Calculated properties

Q: What does PET-OMat-S (machine-learned potential) give for a neutral silicon interstitial (Si_{i}) in ZrSi2N4 (Pm, #6) (28-atom supercell, referenced to the pure elements)?
A: The formation energy is 0.22 eV.